Calculated properties

formula; symmetry; case; method; remark; result
VSe; P63/mmc; -; PW91; not the ground state; "DOS within ~0.4 eV of EF 1.040 states/eV per atom; spin polarisation of the electronic states near the Fermi level 41.93 %; max. atomic spin moment ms 1.767 μ_B"
GaAlO3; R3m; sheet, 1 layer; HSE06+D3(BJ); doubtful; ionization energy 9.6 eV
Ti2PtAu; P4/mmm, tetragonal; neutral H interstitial defect, 32-atom supercell, referenced to the pure elements; DFT-LDA; doubtful: it includes the strain energy of another functional's geometry; ΔEf -0.5 eV
Hf2TiCN2; I4mm, tetragonal; -; r2SCAN meta-GGA; -; DOS within ~0.4 eV of EF 0.286 states/eV per atom